crystal & system & method & remark & result \\
\hline
a free-standing (111) film of 5 cation layers cut from monoclinic (P21/c) HfO2 & with 2 × (O replaced by NH) on each face per 49 Å² cell & one-shot HSE06 on r²SCAN+rVV10 orbitals and geometries & not checked against measurements; sensitive to the arrangement of H; the k-mesh can miss a band edge & electron affinity E$_{vac}$ − E$_C$ (bulk E$_C$, avg. of both faces) 1.32 eV \\
a free-standing (101) film of 5 cation layers cut from tetragonal (P42/nmc) Hf0.5Zr0.5O2 & indexed on a 3.6 × 3.6 × 5.2 Å cell, Hf and Zr in alternate planes, with 3 NH3 taken up on each face per 45 Å² cell & r²SCAN+rVV10 & not checked against measurements; it may have no barrier to the lower form; some molecules are loosely bound and turn easily; sensitive to the arrangement of H; only metastable; the k-mesh can miss a band edge & electron affinity (EA) from the bulk conduction band minimum, higher-vacuum-level face 1.18 eV; electron affinity from the bulk CBM at the surface with the lower vacuum level 0.81 eV \\
vacuum-separated ZrO$_2$ (100) slab containing 2 cation planes and constructed from the cubic structure (space group Fm-3m) & bare surfaces, constrained to its original symmetry & HSE06 on r²SCAN+rVV10 geometries & not checked against measurements; keeps its phase only while its symmetry is held; the k-mesh can miss a band edge & electron affinity E$_{vac}$ − E$_C$ (bulk E$_C$, avg. of both faces) 4.27 eV \\